According to r2SCAN-D4//ωB97X-D3(BJ), the gas-phase dissociative ionization e⁻ + AlMe3(OH2) → AlMe2(OH2) + CH3⁺ + 2 e⁻ (remark: not checked against measurements) has a thermodynamic threshold (T = 0 K) of 13.53 eV.
At the ωB97M-V//ωB97X-D3(BJ) level, the gas-phase dissociative ionization e⁻ + 1-C6H12 → CH2CHCH2CH2 + C2H5⁺ + 2 e⁻ (parent molecule: 1-hexene) shows a thermodynamic threshold (T = 0 K) of 11.72 eV.
At the B2GP-PLYP-D3(BJ)//ωB97X-D3(BJ) level, the gas-phase dissociative ionization e⁻ + HfH(vinyl)3 → Hf(vinyl)3 + H⁺ + 2 e⁻ (remark: not checked against measurements) shows a thermodynamic threshold (T = 0 K) of 16.88 eV.
According to CCSD(T)//ωB97X-D3(BJ), the gas-phase ion-pair formation e⁻ + ReO3Br → ReO3⁺ + Br⁻ + e⁻ (remark: not checked against measurements; some of this molecule's thresholds have a large triples correction) has a thermodynamic threshold (T = 0 K) of 10.70 eV.